DFT results

Crystal & Symmetry & Case & Functional & Result \\
\hline
GaIrO4 & P2_1/c & - & DFT-r2SCAN & magnetic moment 0.0 μB per atom \\
Ca2CrNbO6 & P21/c & - & DFT-PBEsol & ρ 4.74 g/cc; decomposition energy (negative if stable) -29 meV per atom \\
GaInN2 & Pmc2_1 & neutral nitrogen vacancy & DFT-r2SCAN & total magnetic moment change ΔM upon vacancy formation 0.00 μ_B \\
TaNi7 & P-6m2 & - & DFT-r2SCAN & bulk modulus K 228 GPa \\